DFT results

| Compound | Space group | System | Theory | Remark | Result |
|---|---|---|---|---|---|
| La4BBrCl4 | C2/m | (100)-oriented surface, film thickness 8.6 Å | sX-LDA | - | density of states within about 0.2 eV of the Fermi level 0.382 states/eV per atom |
| Ni5Cu | P-6m2 | (11-20)-oriented surface, film thickness 4.9 Å | r2SCAN | - | density of states within about 0.2 eV of the Fermi level 0.939 states/eV per atom; spin polarisation near the Fermi level -67.17 %; largest spin moment on one atom 0.968 μB |
| Nb2PtGa3 | P6_3/mmc | (10-10)-oriented surface, film thickness 13.4 Å | PBEsol | - | density of states within about 0.2 eV of the Fermi level 0.561 states/eV per atom |
| NbGe2 | P6422 | (0001) surface, 9.0 Å film | PBEsol | - | density of states within about 0.2 eV of the Fermi level 0.851 states/eV per atom |
| MgPt2Al | I4/mmm | (100)-oriented surface, film thickness 8.2 Å | vdW-DF-cx | - | density of states within about 0.2 eV of the Fermi level 0.368 states/eV per atom |
| Heusler TiPd2In | - | - | PBEsol | - | density of states within about 0.2 eV of the Fermi level 0.829 states/eV per atom; mean Fermi velocity 2.975 10⁵ m/s; shear modulus (Hill average) 30.92 GPa; Young's modulus (Hill average) 87.25 GPa; elastic constant C11 173.4 GPa; elastic constant C12 158.0 GPa |
| FePd4 | I4/m | (110)-oriented surface, film thickness 12.9 Å | PBEsol | - | density of states within about 0.2 eV of the Fermi level 0.980 states/eV per atom; spin polarisation near the Fermi level -49.41 %; largest spin moment on one atom 3.280 μB |
| TiIn | Pmma | (100) surface, 9.7 Å film | LDA | - | density of states within about 0.2 eV of the Fermi level 1.518 states/eV per atom |
| Ta3W2Mo2 | P-1 | - | vdW-DF-cx | - | density of states within about 0.2 eV of the Fermi level 0.585 states/eV per atom |
| Hf3AuCu2Zn3 | P-62m | - | PBEsol | - | density of states within about 0.2 eV of the Fermi level 0.646 states/eV per atom; shear modulus (Hill average) 46.77 GPa; Young's modulus (Hill average) 126.5 GPa; elastic constant C11 222.4 GPa; elastic constant C12 86.55 GPa; elastic constant C13 135.9 GPa |
| Co3PdNi2 | P4/mmm | (101) surface, 9.8 Å film | HSE06 | - | density of states within about 0.2 eV of the Fermi level 0.282 states/eV per atom; spin polarisation near the Fermi level -20.39 %; largest spin moment on one atom 2.219 μB |
| La2Sc2Ge2N | I4/mmm | (100)-oriented surface, film thickness 10.9 Å | r²SCAN+SOC | - | density of states within about 0.2 eV of the Fermi level 0.555 states/eV per atom |
| CoAg3Cu2 | P3m1 | - | LDA | - | density of states within about 0.2 eV of the Fermi level 1.005 states/eV per atom; largest spin moment on one atom 0.000 μB |
| CoNi2 | Immm | (001)-oriented surface, film thickness 3.7 Å | PBEsol | - | density of states within about 0.2 eV of the Fermi level 1.336 states/eV per atom; spin polarisation near the Fermi level -76.79 %; largest spin moment on one atom 1.731 μB |
| ScAgZnAl | F-43m | (110) surface, 9.1 Å film | HSE06 | - | density of states within about 0.2 eV of the Fermi level 0.331 states/eV per atom |
| Y6In3O2 | I4/mmm | (101)-oriented surface, film thickness 4.6 Å | HSE06 | - | density of states within about 0.2 eV of the Fermi level 0.418 states/eV per atom |
| SrIrGe3 | I4mm | (100) surface, 6.7 Å film | PBEsol | - | density of states within about 0.2 eV of the Fermi level 0.566 states/eV per atom |
| TaNbCo | Fmmm | (110)-oriented surface, film thickness 6.4 Å | PBEsol | - | density of states within about 0.2 eV of the Fermi level 1.133 states/eV per atom |
| Sc3Pd2Ni | P-3m1 | (10-10)-oriented surface, film thickness 3.9 Å | PBEsol | doubtful: this method may have relaxed the cell to another structure than the given one | density of states within about 0.2 eV of the Fermi level 0.731 states/eV per atom |
| Co3Ag3Cu | R3m | (11-20)-oriented surface, film thickness 4.0 Å | PBEsol | - | density of states within about 0.2 eV of the Fermi level 0.739 states/eV per atom; largest spin moment on one atom 1.922 μB |
| MgYAu2Zn2 | P-3m1 | (11-20) surface, 8.9 Å film | HSE06 | - | density of states within about 0.2 eV of the Fermi level 0.404 states/eV per atom |
| Ir2ZnAl | Fm-3m | (110)-oriented surface, film thickness 6.3 Å | r2SCAN | doubtful | density of states within about 0.2 eV of the Fermi level 0.558 states/eV per atom |
| HfNb2WN4 | P-6m2 | - | r2SCAN | - | density of states within about 0.2 eV of the Fermi level 0.380 states/eV per atom |
| LaAgCu | - | slab model of the (110) surface, approximately 8 Å thick, indexed in the ordered unit cell, with Lu on the outermost La sites | PBEsol | - | density of states within about 0.2 eV of the Fermi level 0.672 states/eV per atom |